Computed values

Compound	Space group	Case	lab value	Theory	Remark	Result
monoclinic TiW4(100) surface	#12	19.2 Å thin film	-	DFT-PBE	doubtful: it includes the strain energy of another functional's geometry	surface energy 3.43 J/m²
HfTi2WSi8	Pm	neutral Hf-on-Ti antisite (site 2 of 2), 24-atom cell	-	DFT (LDA)	-	density of states within about 0.4 eV of the Fermi level 0.388 states/eV per atom
L10 NiFe(101) surface	-	12.3 Å thin film	-	DFT-PBE	-	work function 4.89 eV
face-centered cubic iridium(110) surface	-	5.5 Å thin film	-	DFT-PBE	-	density of states within about 0.2 eV of the Fermi level 1.797 states/eV per atom
cubic cadmium telluride	#216	-	shear modulus 14.2 GPa, Young's modulus 35.9 GPa (ceramic, 298 K, hot pressed), C11 53.5 GPa (300 K), C12 36.5 GPa (cubic, single crystal, 300 K, ultrasonic or resonance frequency), C44 19.9 GPa (cubic, single crystal), Poisson's ratio 0.4	DFT (LDA)	-	shear modulus (Hill average) 15.34 GPa; Young's modulus (Hill average) 41.43 GPa; elastic constant C11 58.57 GPa; elastic constant C12 40.08 GPa; elastic constant C44 21.53 GPa; Poisson's ratio (Hill average) 0.351
tetragonal Mg4GeSiO8	#82	neutral Mg vacancy (VMg), 28 atoms/cell	-	optB86b-vdW	-	net spin moment of the cell 2 μB; largest spin moment on one atom 0.299 μB
cubic dinickel silicide (Ni2Si)	#225	-	Ni2Si (orthorhombic, Pnma): formation enthalpy -34.1 kcal/mol, or -0.493 eV/atom (298 K)	DFT-PBE	-	formation energy -0.40 eV per atom
tetragonal Ba2HfZrO6	#123	vanadium atom occupying a Hf lattice site, 1-in-4 replacement	-	DFT-PBEsol	-	net spin moment of the cell 1 μB; largest spin moment on one atom 0.917 μB
orthorhombic WMoTe4	#51	-	-	vdW-DF2	-	mean electron effective mass 0.74 electron masses
fcc palladium(110) surface	-	9.6 Å thin film	-	DFT-PBEsol	doubtful: the average over energy may be far from the value at the Fermi level itself, and can even change the other way	density of states within about 0.2 eV of the Fermi level 2.277 states/eV per atom
3C-silver(001) surface	-	6.1 Å thin film	Ag (Fm-3m): mean surface energy 1.14 J/m²	rev-vdW-DF2	doubtful: it includes the strain energy of another functional's geometry	surface energy 1.08 J/m²
In6Ga4Al2As9N3	P3m1	-	-	DFT-PBEsol	-	density 5.423 g/cm³; mean distance to the nearest neighbour 2.354 Å; lattice constant a 3.953 Å; lattice constant c 39.32 Å; mean distance from As to its 4 nearest neighbours 2.491 Å; mean distance from N to its 4 nearest neighbours 2.292 Å
TiNbN2	I41/amd	(001) surface, 8.6 Å film	-	DFT-PBE	doubtful: it includes the strain energy of another functional's geometry	surface energy 1.22 J/m²
orthorhombic Ti3MoCN3	#38	-	-	DFT (r2SCAN)	-	density of states within about 0.4 eV of the Fermi level 0.335 states/eV per atom
orthorhombic SnSi2CGe2(100) surface	#44	5.8 Å thin film	-	DFT-PBE	-	mean distance to the nearest neighbour 2.112 Å; distance between the film's outermost nuclei 4.641 Å; shortest distance between two atoms 1.785 Å
monoclinic W2Mo3S3Se7	#8	neutral W vacancy (VW) (next to 2 S and 4 Se), 30 atoms/cell	-	r²SCAN+D3(BJ)	-	calculated gap between filled and empty levels 0.074 eV